DFT results

Compound & Case & Functional & Remark & Result \\
\hline
the aqueous cleavage of the Si-N bond of SiF3-N(CH3)SiH3 (a cluster model of SiCN) by HF & 3 further explicit waters, etchant at 1 mol/L, associative path & ωB97M-V/SMD//B3LYP-D4 & this method missed its lab check; in ωB97M-V/SMD it lies below a neighboring minimum, so is no barrier from that side & Gibbs energy of the second transition state relative to the separated reactants (H transfer, 25 °C) 8.5 kJ/mol \\
Si–Si bond cleavage in the silicon cluster model SiH3-SiH3 by HF2⁻ in aqueous solution & with 2 extra explicit water molecules and 1 M etchant, via an associative route & ωB97M-V/SMD//B3LYP-D4 & this method missed its lab check; no saddle was found, so a constrained structure stands in for it & Gibbs energy of the second transition state relative to the separated reactants (Si-Si breaks, 25 °C) 90.2 kJ/mol \\
Si-C bond oxidation of Si(OH)2F-CH2SiH3 (cluster model for SiC or SiCO) by aqueous peroxyacetic acid & microsolvated by 3 additional H2O, c(etchant) = 1 mol/L, oxidation in multiple steps & ωB97M-V/C-PCM//B3LYP-D4 & this method missed its lab check; probably too high, as this functional overestimates saddles with a long O-O bond & Gibbs energy of the second transition state relative to the separated reactants (C-O forms, Si-C breaks, O-O breaks and H transfer, 25 °C) 157.6 kJ/mol \\
reaction in water in which H2O2, acting with HCl, oxidizes the Ge–Si bond of GeH2(OH)-SiH3 (a molecular model of SiGe) & 3 additional explicit water molecules, 1 M preassociated etchant, stepwise oxidation & r²SCAN-D4/SMD//B3LYP-D4 & this method missed its lab check; no saddle was found, so a constrained structure stands in for it & Gibbs energy of the second transition state relative to the separated reactants (Ge-Si breaks, 25 °C) 74.3 kJ/mol \\
Si–N bond breaking mediated by two HF in the SiCN model compound Si(CH3)3-NHSiH3 in water & 3 extra explicit H2O, [preassociated etchant] = 1 M, associative mechanism & LC-ωPBE-D3(BJ)/SMD//B3LYP-D4 & this method missed its lab check; in ωB97M-V/SMD it lies below a neighboring minimum, so is no barrier from that side & Gibbs energy of the second transition state relative to the separated reactants (Si-N breaks, 25 °C) 18.1 kJ/mol \\
HF attack on a Ti(OH)F2-OTi(OH)3 cluster representing TiO2 with Ti–O bond rupture in aqueous medium & 3 additional explicit waters, etchant concentration 1 mol/L, via initial coordination of the entering group to the metal & ωB97M-V/C-PCM//B3LYP-D4 & this method missed its lab check; no saddle was found, so a constrained structure stands in for it; includes the metal's uptake of water; the metal may hold too few waters; forms with a further bridge, which can be much lower, were left out & Gibbs energy of the second transition state relative to the separated reactants (Ti-O breaks, 25 °C) 0.7 kJ/mol \\